DFT results

Q: What does r²SCAN give for a Ga atom (bonded to 5 O; 3.85 Å from the defect) at an O vacancy holding one H (charge -1; as H on metal; the missing O was bonded to 1 In and 3 Ga; nearest metals Ga at 1.5 Å, Ga at 2.1 Å, Ga at 2.1 Å, In at 2.3 Å and In at 3.5 Å) in a-InGaO (In:Ga = 1:5) (remark: such values missed their lab check; a learned potential made the glass; metals trap two of the electrons, and in HSE06 such forms are almost never as stable as charge +1; the sign means little, as η is near 1)?
A: The ⁷¹Ga quadrupolar coupling constant C_Q is -12.7 MHz and the asymmetry parameter of the nuclear quadrupole interaction is 0.99.

Q: What does HSE06 on r²SCAN geometries give for a Ga atom (bonded to 4 O at 1.80 to 1.90 Å) (the higher in coupling of 2 such) in a-GaZnO (Ga:Zn = 1:2) (defect-free, quenched sample 1) (remark: such values missed their lab check; a learned potential made the glass; the sign means little, as η is near 1)?
A: The ⁷¹Ga quadrupolar coupling constant C_Q is 16.6 MHz.

Q: What does HSE06 on r²SCAN geometries give for a Ga atom (bonded to 5 O; 3.56 Å from the defect) at an O vacancy holding two H (charge 0; as two H on metals; the missing O was bonded to 4 In; nearest metals In at 2.1 Å, In at 2.2 Å, In at 2.6 Å, In at 2.6 Å and In at 3.3 Å) in amorphous In-Ga-Zn-O (In:Ga:Zn = 4:2:3) (remark: such values missed their lab check; a learned potential made the glass)?
A: The ⁷¹Ga quadrupolar coupling constant C_Q is 16.4 MHz.

Q: What does LAK on r²SCAN geometries give for a Ga atom (bonded to 4 O at 1.84 to 1.97 Å) in a-GaZnO (Ga:Zn = 5:1) (defect-free, quenched sample 2) (remark: such values missed their lab check; a learned potential made the glass; the sign means little, as η is near 1)?
A: The ⁷¹Ga quadrupolar coupling constant C_Q is -21.1 MHz.

Task: estimate the r²SCAN with semicore states result for a Ga atom (bonded to 4 O at 1.82 to 1.85 Å) in amorphous InGaZnO4 (defect-free, quenched sample 2) (remark: such values missed their lab check; a learned potential made the glass; the sign means little, as η is near 1).
Answer: ⁷¹Ga quadrupolar coupling constant C_Q 12.1 MHz

Task: estimate the LAK on r²SCAN geometries result for a Ga atom (bonded to 5 O at 1.80 to 2.34 Å) in amorphous In-Ga-Zn-O (In:Ga:Zn = 1:3:6) (defect-free, quenched sample 1) (remark: such values missed their lab check; a learned potential made the glass).
Answer: ⁷¹Ga quadrupolar coupling constant C_Q 23.8 MHz

Task: estimate the HSE06 on r²SCAN geometries result for a Ga atom (bonded to 4 O at 1.82 to 1.88 Å) in amorphous In-Ga-Zn-O (In:Ga:Zn = 3:1:2) (defect-free, quenched sample 4) (remark: such values missed their lab check; a learned potential made the glass).
Answer: ⁷¹Ga quadrupolar coupling constant C_Q -13.9 MHz

Task: estimate the HSE06 on r²SCAN geometries result for a Ga atom (bonded to 5 O at 1.86 to 1.99 Å) in amorphous Ga2O3 (defect-free, quenched sample 3) (remark: such values missed their lab check; a learned potential made the glass; the sign means little, as η is near 1).
Answer: ⁷¹Ga quadrupolar coupling constant C_Q 10.8 MHz